Computed values

- orthorhombic Ni2CoVSi5 (Imm2, orthorhombic): r2SCAN+rVV10 volume 13 Å³ per atom
- orthorhombic In4Au8Zr7Hf (Amm2, orthorhombic): r²SCAN volume 20 Å³ per atom
- orthorhombic HfCuMgO4 (Imma, orthorhombic): MACE-MPA-0 (machine-learned potential) volume 12 Å³ per atom
- Hf5C4N (Immm): GGA-PBEsol volume 12 Å³ per atom
- tetragonal CdCa2SbBr3 (P4/mmm, tetragonal): r²SCAN volume 32 Å³ per atom
- trigonal PtRh2 (P-3m1, trigonal): r2SCAN+SOC volume 14 Å³ per atom
- Al4ZrTi2O12 (R-3): rigid-ion Morse (force field) volume 10 Å³ per atom
- trigonal Ga4Cu (P3121, trigonal): r2SCAN+rVV10 volume 16 Å³ per atom
- orthorhombic Hg2CdSeTe2 (Imm2, orthorhombic): Stillinger-Weber (force field) volume 32 Å³ per atom
- monoclinic SnZrGeSiO8 (Pm, monoclinic): GGA-PBEsol volume 11 Å³ per atom
- cubic Al4TeS3 (Pm-3m, cubic): r²SCAN volume 19 Å³ per atom
- rhombohedral Ba3Si2GeO9 (R-3m, rhombohedral): DFT-LDA volume 12 Å³ per atom
- Cu4Hg2PbGeS6Se2 (Cm): r²SCAN volume 22 Å³ per atom
- rhombohedral BiAlCdTe (R3m, rhombohedral): r²SCAN volume 34 Å³ per atom
- tetragonal Ag4TeO5 (I4/m, tetragonal): SevenNet-0 (machine-learned potential) volume 15 Å³ per atom
- orthorhombic Rh2RuTa (Cmcm, orthorhombic): HSE volume 14 Å³ per atom
- monoclinic Bi6Sn3CeLa2 (C2/m, monoclinic): GGA-PBEsol volume 28 Å³ per atom
- Al2BP2As (P3m1): GGA-PBEsol volume 18 Å³ per atom
- tetragonal TaGeSb (P4/nmm, tetragonal): r²SCAN volume 19 Å³ per atom
- monoclinic HgCd5S3Te3 (Cm, monoclinic): r²SCAN volume 30 Å³ per atom
- L12 trinickel silicide: MACE-MPA-0 (machine-learned potential) volume 11 Å³ per atom
- SnHgS2 (R-3m): GGA-PBEsol volume 25 Å³ per atom
- triclinic W2Mo4SrS8 (P-1, triclinic): GGA-PBEsol volume 18 Å³ per atom
- tetragonal Al2Ba2P2O (I4/mmm, tetragonal): GGA-PBEsol volume 24 Å³ per atom
- Sc3Sb2Te (C2/c): r²SCAN volume 26 Å³ per atom
- CsGaBr4 (Pnma): r2SCAN+D3(BJ)-ATM volume 38 Å³ per atom
- trigonal Zn2MgO3 (P-3m1, trigonal): MACE-MPA-0 (machine-learned potential) volume 10 Å³ per atom
- tetragonal AgCdY10 (I4/mmm, tetragonal): r²SCAN volume 31 Å³ per atom
- cubic tin ditelluride (Pa-3, cubic): PET-MAD-S 1.6 (machine-learned potential) volume 37 Å³ per atom
- tetragonal Ag4Cl2IBr (I-4, tetragonal): HSE12s volume 31 Å³ per atom
- monoclinic Pb3GeO8 (P2, monoclinic): TM volume 13 Å³ per atom
- hexagonal Al3Ni2W3 (P-62m, hexagonal): GGA-PBEsol volume 14 Å³ per atom